DFT results

Calculations on (C6H10N2)Cl2 (space group P-1) with r²SCAN+rVV10 yield an average Bader charge of C of 0.08 e, an average Bader charge of H of 0.34 e, an average Bader charge of N of -1.19 e and an average Bader charge of Cl of -0.76 e.
With DFT-r2SCAN, we obtain for Li4TiIrO6 (space group C2) an average Bader charge of Li of 0.90 e, an average Bader charge of Ti of 2.28 e, an average Bader charge of Ir of 1.66 e and an average Bader charge of O of -1.26 e.
Calculations on Ti5C4O (space group C2/m, monoclinic) with DFT-r2SCAN yield an average Bader charge of Ti of 1.80 e, an average Bader charge of C of -1.89 e and an average Bader charge of O of -1.42 e.
Calculations on CaC2O4 (space group Pmna) with DFT-r2SCAN yield an average Bader charge of Ca of 1.67 e, an average Bader charge of C of 1.76 e and an average Bader charge of O of -1.30 e.
Calculations on Eu2SiS4 (space group P2_1/m, monoclinic) with DFT-r2SCAN yield an average Bader charge of Eu of 1.53 e, an average Bader charge of Si of 2.70 e and an average Bader charge of S of -1.44 e.
With r²SCAN+U, we obtain for Na2CaUO4 (sodium calcium uranium oxide) (space group P2/m, monoclinic) an average Bader charge of Na of 0.87 e, an average Bader charge of Ca of 1.54 e, an average Bader charge of U of 2.42 e and an average Bader charge of O of -1.42 e.
With DFT-r2SCAN, we obtain for Sc2Ru5ZnSi2 (scandium ruthenium zinc silicide) (space group P4/mbm, tetragonal) an average Bader charge of Sc of 1.63 e, an average Bader charge of Ru of -0.94 e, an average Bader charge of Zn of 0.17 e and an average Bader charge of Si of 0.62 e.
Calculations on AgIn4SnS8 (silver indium tin sulfide) (space group R3m, rhombohedral) with DFT-r2SCAN yield an average Bader charge of Ag of 0.46 e, an average Bader charge of In of 1.41 e, an average Bader charge of Sn of 1.43 e and an average Bader charge of S of -0.94 e.
Calculations on Sc2Ti2Sn2N (space group I4/mmm) with DFT-r2SCAN yield an average Bader charge of Sc of 1.50 e, an average Bader charge of Ti of 1.25 e, an average Bader charge of Sn of -1.77 e and an average Bader charge of N of -1.96 e.
Calculations on the La-Pd-Ag compound La7Pd2Ag2 (space group Imm2, orthorhombic) with DFT-r2SCAN yield an average Bader charge of La of 0.96 e, an average Bader charge of Pd of -1.88 e and an average Bader charge of Ag of -1.49 e.
With DFT-r2SCAN, we obtain for the Ag-Au compound Ag2Au3 (space group C2/m, monoclinic) an average Bader charge of Ag of 0.22 e and an average Bader charge of Au of -0.14 e.
With DFT-r2SCAN, we obtain for Ni5SbP (space group P4/mmm, tetragonal) an average Bader charge of Ni of 0.03 e, an average Bader charge of Sb of 0.24 e and an average Bader charge of P of -0.37 e.